Simulation summary

bare Cu(111) surface, reaction Cl* + H* → HCl (ligand's removal by adsorbed hydrogen; following HCl → Cl* + H*), 0.88 nm² simulation cell; RPBE//r2SCAN+rVV10 (remark: not checked against measurements); reaction barrier: 1.14 eV; reverse barrier from the adsorbed products: 0.41 eV; overall energy barrier including desorption (largest rise from any state to a later one): 1.14 eV
gaseous MgI, name: magnesium monoiodide; G0W0@ωB97X-D3(BJ)//ωB97X-D3(BJ) (remark: not checked against measurements); ionization energy of occupied level 1, counted from the highest, degenerate levels grouped: 7.7 eV; ionization energy of occupied level 2, counted from the highest, degenerate levels grouped: 9.5 eV; ionization energy of occupied level 3, counted from the highest, degenerate levels grouped: 10.6 eV; ionization energy of occupied level 4, counted from the highest, degenerate levels grouped: 11.0 eV; ionization energy of occupied level 5, counted from the highest, degenerate levels grouped: 20.2 eV
gas-phase dissociation AsMe2(OtBu) → AsMe(OtBu) + CH3; PBE0-D3(BJ)//ωB97X-D3(BJ) (remark: not checked against measurements); bond dissociation energy (BDE) at 0 K: 2.62 eV
MgO(100) surface without adsorbates, one impact of a neutral 50 eV Ar atom, incident along the normal, aimed at a point 0.1 Å from the middle of the widest gap between the top atoms, on a line that passes 1.40 Å from O at the top and 1.45 Å from Mg at the top, slab at 0 K; r2SCAN molecular dynamics (remark: one trajectory, not a mean); maximum depth d_max of Ar below the topmost host atom (negative above it): 2.29 Å; r_min(projectile–Mg) over the trajectory: 1.67 Å; r_min(projectile–O) over the trajectory: 1.73 Å
GaSb (110) surface, no adsorbates, etch step (*F)(*SbH)GaF2 → the surface without it + GaF3(g) (GaF3 leaving; once the site has reacted with 3 HF), in-plane supercell area: 1.58 nm2; rev-vdW-DF2//r2SCAN+rVV10 (remark: not checked against measurements; no saddle was found); activation energy E_a: 1.45 eV
HCO(ads) on CH2CHCHCH2-precovered Ru(0001) with a CH2CHCHCH2 areal density of 2.0 × 10^14 cm⁻², periodic surface cell of 1.02 square nanometres; optB88-vdW//rev-vdW-DF2 (remark: the same calculation in rev-vdW-DF2 missed its lab check on clean surfaces; an adsorbed state may be short-lived); formation energy E_f with respect to gaseous CH4, H2O and H2: 0.97 eV
(01-12) facet of InF3, ligand transfer F* + CCl4 → Cl* + CFCl3, which hands Cl to a top In atom (originally bonded to 6 F), in-plane supercell area: 1.17 nm2; r2SCAN+rVV10 (remark: not checked against measurements); E_ads of the reactant prior to reaction (more negative = stronger binding): -0.44 eV; reaction energy at infinite separation of both reactants and products: -0.58 eV; reaction energy to the adsorbed products, referenced to the separated reactants, excluding desorption: -0.58 eV
a-Si3N4 (4.3 F nm⁻², 4.3 NH nm⁻²), etch step (*N)2(*NH)SiF + HF(g) + NH3(g) → (*N)2SiF2···*NH2 + NH3(g) (HF adding across the Si-N back bond (to *NH), with NH3 as the proton's relay), initial Si coordination: F 1.59, N 1.69, N 1.80, N 1.84 Å, cell area 1.16 nm²; r2SCAN+rVV10 (remark: its edge-sharing tetrahedra may be unusually reactive; one patch of a glass that a learned potential made; one site of one small amorphous model; other bonds change too; the surface is metastable, as it has a lower form); change in zero-point energy from isolated reactants to isolated products: 0.15 eV